crystal & functional & Mo-N separation at the saddle point for the dissociating bond [Å] & ν‡ (magnitude of the imaginary frequency, fixed slab) [1/cm] & net Bader charge of the adsorbate at the transition state [e] & zero-point vibrational energy correction to the forward reaction barrier [eV] \\
\hline
*Mo(NH$_{3}$)Cl → *MoCl + *NH$_{3}$ on β-Mo$_{2}$N(001) (Mo/N-terminated) & rev-vdW-DF2 & 2.59 & 187 & -0.23 & -0.06 \\
the reaction MoN(CO)2* → Mo(CO)2* + N* on Mo(110) & rev-vdW-DF2 & 2.92 & 99 & -2.99 & -0.02 \\